[r2SCAN] La3Tl (Pm-3m): ρ_calc = 7.88 g/cm³, energy above the convex hull of competing phases = 3 meV/atom, cohesive energy per atom = 3.79 eV atom⁻¹, DOS at EF = 1.13 per eV per atom
[r2SCAN] rock-salt ThP: ρ_calc = 8.64 g/cm³, energy above the convex hull of competing phases = -310 meV/atom, cohesive energy per atom = 6.40 eV atom⁻¹, DOS at EF = 0.60 per eV per atom; vs lab value: density = 8.813 g/cm³ (X-ray), cohesive energy = 6.581 eV per atom (heats of formation)
[r2SCAN] GaGeO3 (P-31m, trigonal): ρ_calc = 5.08 g/cm³, energy above the convex hull of competing phases = 44 meV/atom, cohesive energy per atom = 4.87 eV atom⁻¹
[r2SCAN] Rh3Ni (I4/mmm, tetragonal): ρ_calc = 11.67 g/cm³, energy above the convex hull of competing phases = 16 meV/atom, cohesive energy per atom = 5.23 eV atom⁻¹, DOS at EF = 1.05 per eV per atom
[r2SCAN+rVV10] Bi2PdCa (P4/nmm, tetragonal): ρ_calc = 9.10 g/cm³, energy above the convex hull of competing phases = 23 meV/atom, cohesive energy per atom = 3.54 eV atom⁻¹, DOS at EF = 0.43 per eV per atom
[r2SCAN] Rh4YSr (F-43m, cubic): ρ_calc = 8.95 g/cm³, energy above the convex hull of competing phases = 12 meV/atom, cohesive energy per atom = 5.13 eV atom⁻¹, DOS at EF = 0.69 per eV per atom
[r2SCAN+rVV10] YAlTe3 (Ama2): ρ_calc = 4.58 g/cm³, energy above the convex hull of competing phases = 38 meV/atom, cohesive energy per atom = 4.19 eV atom⁻¹
[r2SCAN] rock-salt LiF: ρ_calc = 2.71 g/cm³, energy above the convex hull of competing phases = -764 meV/atom, cohesive energy per atom = 4.40 eV atom⁻¹; vs lab value: density = 2.646 g/cm³ (single crystal, extrapolated to 0 K), cohesive energy = 4.26 eV per atom (NaCl structure)